DFT results

When the ionizing collision of an electron with a free IrOCl4 molecule producing IrOCl3 + Cl⁺ + 2e is calculated with ωB97M-V//ωB97X-D3(BJ) (remark: not checked against measurements), the thermochemical threshold energy at 0 K is 14.29 eV.